DFT results

Task: estimate the r²SCAN molecular dynamics result for the recoil ejection of Mo from the surface of pristine Mo(100) after an uptake of 1.3 S atoms nm⁻² (0 K, 0.79 nm² cell, one trajectory: Mo kicked outward along the normal with 7.485 eV, 9 Mo-Mo and 1 Mo-S bonds to the surface, 1.42 Å below the topmost atom).
Answer: upward displacement of the Mo atom at 160.99 fs 3.54 Å and upward displacement of the Mo atom at 207.7 fs 4.02 Å